Computed values

[PBE+D3(BJ)] MoTaS2Se2 (space group P-6m2, no. 187), vanadium substitutional on molybdenum, 1 in 4: unit-cell parameter a = 3.289 Å, c = 12.29 Å, doped-site bond distance d_avg, averaged over the 6 nearest neighbours = 2.482 Å, atomic volume change ΔΩ/Ω0 = -0.227 %
[DFT-PBE] Ni2FeMn (space group I-4m2, no. 119): unit-cell parameter a = 3.553 Å, c = 7.482 Å, mass density = 8.022 g cm⁻³, average nearest-neighbor distance = 2.512 Å, shortest interatomic contact = 2.512 Å
[rev-vdW-DF2] CdI2-type FeI2: unit-cell parameter a = 3.958 Å, c = 6.630 Å; vs expt.: a = 4.04, c = 6.75 Å (CdI2 type)
[DFT-PBEsol] HgCdMg2Te4 (space group P1, no. 1): unit-cell parameter a = 4.593 Å, unit-cell edge length b = 7.897 Å, c = 7.934 Å
[DFT-PBE] CrB-type NiZr, hafnium substitutional on zirconium, 1 in 12: unit-cell parameter a = 3.303 Å, unit-cell edge length b = 9.965 Å, c = 4.072 Å, doped-site bond distance d_avg, averaged over the 7 nearest neighbours = 2.706 Å, atomic volume change ΔΩ/Ω0 = -0.280 %
[DFT-PBE] IrHfSi2 (space group Pmn21, no. 31), arsenic substitutional on silicon (next to 3 Hf, 4 Ir and 3 Si), 1 in 16: unit-cell parameter a = 4.058 Å, unit-cell edge length b = 5.760 Å, c = 5.314 Å, doped-site bond distance d_avg, averaged over the 10 nearest neighbours = 2.718 Å, atomic volume change ΔΩ/Ω0 = 0.849 %
[DFT-PBEsol] Si-XII: unit-cell parameter a = 9.369 Å, c = 5.606 Å, mass density = 2.627 g cm⁻³, average nearest-neighbor distance = 2.360 Å, average nearest-neighbor distance around Si (CN = 4) = 2.368 Å; vs expt.: Si (Fd-3m): density 2.33 g/cm³ (bulk)
[DFT-PBEsol] Sb2Te3 (space group Immm, no. 71), bismuth substitutional on tellurium (site 2 of 4), 8.33% Bi: unit-cell parameter a = 4.443 Å, unit-cell edge length b = 6.244 Å, c = 22.12 Å, doped-site bond distance d_avg, averaged over the 6 nearest neighbours = 3.136 Å, atomic volume change ΔΩ/Ω0 = 0.225 %
[DFT-PBEsol] GeSiCSn (space group P3m1, no. 156), antimony substitutional on tin, 1 in 9: unit-cell parameter a = 3.721 Å, c = 6.160 Å, doped-site bond distance d_avg, averaged over the 3 nearest neighbours = 2.278 Å, atomic volume change ΔΩ/Ω0 = 0.663 %
[DFT-PBEsol] AlAuTe2 (space group R3m, no. 160), lead substitutional on aluminum, 1 in 7: unit-cell parameter a = 4.486 Å, c = 21.11 Å, doped-site bond distance d_avg, averaged over the 4 nearest neighbours = 3.101 Å, atomic volume change ΔΩ/Ω0 = 1.618 %
[DFT-PBE] Al7SrBaGe (space group P4mm, no. 99): unit-cell parameter a = 4.570 Å, c = 11.00 Å
[DFT-PBE] SnGe6Si (space group P3m1, no. 156), phosphorus substitutional on silicon, 1 in 4: unit-cell parameter a = 4.135 Å, c = 13.48 Å, doped-site bond distance d_avg, averaged over the 4 nearest neighbours = 2.501 Å, atomic volume change ΔΩ/Ω0 = 0.121 %
[DFT-r2SCAN] AlScN2 (space group P4/mmm, no. 123): unit-cell parameter a = 3.045 Å, c = 4.319 Å
[DFT-PBEsol] ReWO6 (space group Pmma, no. 51), chlorine substitutional on oxygen (site 5 of 5), 1 in 24: unit-cell parameter a = 5.393 Å, unit-cell edge length b = 3.753 Å, c = 10.78 Å, doped-site bond distance d_avg, averaged over the 2 nearest neighbours = 2.416 Å, atomic volume change ΔΩ/Ω0 = 1.592 %
[DFT-PBE] LuYO3 (space group P3m1, no. 156), hafnium substitutional on yttrium, 1 in 6: unit-cell parameter a = 3.613 Å, c = 5.794 Å, doped-site bond distance d_avg, averaged over the 7 nearest neighbours = 2.178 Å, atomic volume change ΔΩ/Ω0 = -0.930 %
[DFT-PBEsol] chalcopyrite GaAgSe2: unit-cell parameter a = 5.922 Å, c = 11.09 Å; vs expt.: a = 5.985, c = 10.9 Å (chalcopyrite, 298 K)